Calculated properties

Calculations on gaseous LaCl2 (name: lanthanum dichloride) with G0W0@ωB97X-D3(BJ)//ωB97X-D3(BJ) (remark: not checked against measurements) yield a vertical ionization energy from occupied level 7 (counted from the HOMO, degenerate levels as one) of 23.4 eV, a vertical ionization energy from occupied level 8 (counted from the HOMO, degenerate levels as one) of 26.5 eV, a vertical ionization energy from occupied level 9 (counted from the HOMO, degenerate levels as one) of 27.1 eV and a vertical ionization energy from occupied level 10 (counted from the HOMO, degenerate levels as one) of 27.1 eV.
With RPBE, we obtain for a lone Sn ad-atom on Ta(110) (remark: the same calculation in r2SCAN+rVV10 missed its lab check on barriers) a ΔE<sub>hop</sub>, easy direction of 0.210 eV.
With PBEsol on HSE06 geometries, we obtain for the (Ca<sub>Al</sub>–Ga<sub>Al</sub>) defect complex in aluminum nitride (charge +1, spin 1, about C1 symmetry, nucleus: N with 2 Al at 1.90 to 1.93 Å, 1 Ga at 1.95 Å and 1 Ca at 2.22 Å, with the most spin) an a<sub>iso</sub>(¹⁴N) of 7.53 MHz, a ¹⁴N dipolar HFCC A<sub>dip</sub> (A∥ = A<sub>iso</sub> + 2A_dip) of 12.6 MHz, a quadrupolar coupling constant C<sub>Q</sub> for nitrogen-14 of 2.85 MHz and a N↑ − N↓ in the atom's Voronoi cell of 0.535 electrons.
With TASK, we obtain for N on O's site near the interface of SiO2 on the polar faces of GaN (0.7 Å into the amorphous SiO2 from interface 1, the Ga face, (0001), of GaN against SiO2, at a site bonded to 2 Ga + 1 Si) (remark: one site in one model; one charge is only metastable; the same calculation in HSE06 missed its lab check) an ε(+1/0) − E<sub>VBM</sub>, GaN of -0.06 eV.
Calculations on gaseous Pt(SiCl2CH3)(CH3)2Cp with ωB97X-D3(BJ) yield a μ of 3.05 D.
Calculations on an additional C atom in a-Ta<sub>50</sub>Si<sub>20</sub>N<sub>30</sub> (ensemble average over cells) with r2SCAN on a learned potential's geometries (remark: a learned potential made the glass) yield a mean jump distance along the easiest infinite diffusion path of 1.5 Å.
With DD-PBE0 on HSE06 geometries, we obtain for the (Ca<sub>Hf</sub>–Nb<sub>Hf</sub>) defect complex in monoclinic hafnia (charge 0, spin 1/2, about C1 symmetry, nucleus: Nb with 7 O at 1.86 to 2.32 Å, part of the defect, 3.73 Å from the atom with the most spin) (remark: not checked against measurements; this charge is never the stable one) a ⁹³Nb quadrupolar coupling constant (C<sub>Q</sub>) of -73.8 MHz.
Calculations on an O atom (bonded to 2 In and 2 Zn; 3.59 Å from the defect) at an O vacancy holding one H (charge +1; as H on metal; the missing O was bonded to 3 In and 1 Zn; nearest metals In at 1.8 Å, Zn at 2.0 Å, In at 2.2 Å, Ga at 3.5 Å and Zn at 3.7 Å) in amorphous In-Ga-Zn oxide (In:Ga:Zn = 2:1:2) with r2SCAN (remark: such values missed their lab check; a learned potential made the glass; includes a lasting rearrangement of the glass) yield an electric quadrupole coupling constant C_Q of the O-17 nucleus of 2.12 MHz and an asymmetry parameter of the nuclear quadrupole interaction of 0.49.
Calculations on a single O<sub>2</sub> molecule in an interstitial position in amorphous 5:1 Ga-Zn oxide (adjacent to a void, where the charge 0 state is a triplet O<sub>2</sub> molecule with no metal bound to either O, Fermi energy at the conduction band edge, relative to gaseous O<sub>2</sub>) with DD-PBE0 (remark: a learned potential made the glass; not checked against measurements, and a related check on crystals missed; without dispersion; one site in one model) yield an energy required to form the defect in charge state 0 of 0.94 eV, an energy required to form the defect in charge state -1 of -1.12 eV and an energy required to form the defect in charge state -2 of -2.51 eV.
Calculations on the etch step (*Si)GeF3 + HF(g) → *SiH + GeF4(g) (HF breaking the last Ge-Si back bond; once the site has reacted with 2 HF) on hydrogen-passivated Si<sub>0.5</sub>Ge<sub>0.5</sub>(100)-2×1 surface with a single H bonded to every dimer atom (Ge site with initial Ge-F bond lengths of 1.73, 1.75 and 1.75 Å and Ge-Si of 2.39 Å, cleavage of the 2.39 Å bond, 1.22 nm² surface cell) with rev-vdW-DF2//r2SCAN+rVV10 (remark: r2SCAN+rVV10 missed its lab check on barriers; may include the relief of strain in an etched pit; one random arrangement of the alloy) yield a reverse activation barrier with respect to the adsorbed final state of 1.63 eV.
With r2SCAN, we obtain for vacancy-mediated Ge diffusion in zirconium disilicide (space group No. 63) (substitutional on the Si site, bound to V_Si, lattice parameters c < a < b) (remark: not checked against measurements; activation energies built on it missed their lab check) a migration barrier within the (010) plane of 1.36 eV, an upper bound on the migration barrier for three-dimensional diffusion of 1.89 eV and a peak energy of the highest impurity–vacancy exchange step, measured from the most strongly bound impurity–vacancy pair of 1.15 eV.
With LAK on r2SCAN geometries, we obtain for an O atom (bonded to 1 In, 1 Ga and 1 Zn at 1.82 to 2.18 Å) in amorphous In-Ga-Zn oxide (In:Ga:Zn = 1:4:1) (defect-free, quenched sample 5) (remark: such values missed their lab check; a learned potential made the glass) an electric quadrupole coupling constant C_Q of the O-17 nucleus of 3.98 MHz.
Calculations on the Os<sub>i</sub> defect in hafnium monocarbide (space group No. 225) with r2SCAN yield a Bader charge on Os of 0.10 e, a local magnetic moment on Os of 0 Bohr magnetons, an Ω<sub>rel</sub> of 26.7 Å^3, a d<sub>min</sub>(Os-C) of 1.95 Å and a d<sub>min</sub>(Os-Hf) of 2.23 Å.
Calculations on the reaction Ir(CH2CHCH2)(CO)3* → Ir(CH2CHCH2)(CO)2* + CO* on Ir(211) precovered with 2.2 CH2CHCH2 per nm² (1.82 nm² cell) with harmonic transition-state theory on RPBE//rev-vdW-DF2 (remark: it may split as it lands; may be too fast, as any rise to the separated fragments isn't counted) yield a log10 k<sub>fwd</sub> (s⁻¹) at 200 °C of 4.2, a log10 k<sub>fwd</sub> (s⁻¹) at 300 °C of 5.4 and a log10 k<sub>fwd</sub> (s⁻¹) at 400 °C of 6.3.
Calculations on an O atom (bonded to 1 Ga and 2 Zn; to 1 Ga and 3 Zn without the defect; 3.49 Å from the defect) at interstitial H (charge -1; as a hydroxyl; nearest metals Ga at 2.4 Å, Zn at 2.6 Å, Zn at 2.7 Å, Zn at 2.8 Å and Zn at 2.8 Å) in amorphous gallium zinc oxide with an atomic Ga:Zn ratio of 1:5 with HSE06 on r2SCAN geometries (remark: such values missed their lab check; a learned potential made the glass; metals trap two of the electrons, and in HSE06 such forms are almost never as stable as charge +1; includes a lasting rearrangement of the glass) yield an electric quadrupole coupling constant C_Q of the O-17 nucleus of 4.81 MHz.
Calculations on the (N<sub>P</sub>–O<sub>P</sub>) defect complex in indium(III) phosphide (charge 0, spin 1/2, about Cs symmetry, nucleus: P with 4 In at 2.56 Å, 6.55 Å from the atom with the most spin, mean of 2 alike) with HSE06 (remark: the isotropic part lacks core polarization) yield a ³¹P principal hyperfine coupling constant (smallest in magnitude) of 31.5 MHz, a ³¹P principal hyperfine coupling constant (intermediate in magnitude) of 32.1 MHz and a ³¹P principal hyperfine coupling constant (largest in magnitude) of 43.0 MHz.
Calculations on the protolytic elimination of HCl from Ti(CH<sub>3</sub>)Cl<sub>3</sub> + H<sub>2</sub>O<sub>2</sub> to form Ti(CH<sub>3</sub>)(OOH)Cl<sub>2</sub> in the gas phase with CCSD(T)//ωB97X-D3(BJ) (remark: the same calculation in ωB97M-V missed its lab check on transition metals' reaction enthalpies) yield a Δ<sub>r</sub>H(298 K) of -5.1 kJ/mol.
With r2SCAN ΔSCF on r2SCAN+rVV10 geometries, we obtain for a C atom (bonded to 3 H and N; one of 3 alike) of intact adsorbed NMe3 on surface-hydroxylated m-ZrO<sub>2</sub>(-111) (4.5 OH_br/nm²) (areal coverage of 0.75 per square nanometer) (remark: not checked against measurements) a core-level C 1s binding-energy shift (relative to C bonded to 3 H and N in gaseous NMe3) of -1.00 eV, an initial-state part of the C 1s shift (relative to C bonded to 3 H and N in gaseous NMe3) of 0.32 eV and a final-state (screening) part of the C 1s shift (relative to C bonded to 3 H and N in gaseous NMe3) of -1.32 eV.
Calculations on Cl diffusion along the Ir(111)/Ti-terminated TiN(111) coincidence interface (periodic interface cell with 16:13 surface cells, 13.9° between the lattices, TiN strain 0.8% × 0.8%) with PBEsol (remark: the same calculation in r2SCAN missed its lab check; an idealized interface) yield a segregation energy relative to the most stable site in bulk Ir (negative = favourable) of -2.09 eV.
Calculations on a Co atom (in C6H5CoO; bonded to 6 C, and to 4 Cu of the surface) of the adsorbed product of the step CoCp(CO)2 → Co(C5H5)(CO)* + CO* on clean Cu(100) (areal coverage of 0.99 per square nanometer) with r2SCAN ΔSCF on r2SCAN+rVV10 geometries (remark: its lab check passed, but had no case like this; its calibration, in a metal, may not carry over; the product may have lower forms; less sure for a transition metal in a compound) yield a binding energy of the Co 2p3/2 photoemission line (zero at the Fermi level, calibrated using one measured line) of 778.69 eV.
With RPBE//rev-vdW-DF2, we obtain for the surface reaction SiHI<sub>3</sub>_ads → SiHI<sub>2</sub>_ads + I_ads on CoSi<sub>2</sub>(110), Co/Si termination (remark: an earlier saddle may be higher; it probably has a faster way to split; no saddle, and the path may rise further; the reactant is unbound in this method, so this means little) an activation energy along the proposed path, from the adsorbed reactant of 0.29 eV.
With PBE0-D3(BJ)//ωB97X-D3(BJ), we obtain for the gas-phase dissociation W(CO)5(NMe3) → W(CO)4(NMe3) + CO (remark: not checked against measurements) a 0 K bond dissociation energy of 1.82 eV.
With HISS, we obtain for the As<sub>Te</sub> defect in cadmium telluride (total magnetic moment 1 μB for q = 0 and 0 μB for q = -1) (remark: one charge is never the lowest (negative U); such values missed their lab check) a vertical optical emission energy, conduction band to defect, charge 0 before capture of 1.05 eV and a vertical optical transition energy for hole ionization at q = 0 of 0.80 eV.
With binary-encounter-Bethe (BEB) theory on G0W0 levels//ωB97X-D3(BJ), we obtain for gaseous Pt(CO)2(CNMe) (name: dicarbonyl(methyl isocyanide)platinum) (remark: not checked against measurements) an electron-impact total ionization cross section (TICS) at 70 eV of 20.3 Å², an electron-impact total ionization cross section (TICS) at 100 eV of 20.1 Å², an electron-impact total ionization cross section (TICS) at 200 eV of 16.4 Å², an electron-impact total ionization cross section (TICS) at 500 eV of 9.93 Å² and an electron-impact total ionization cross section (TICS) at 1000 eV of 6.09 Å².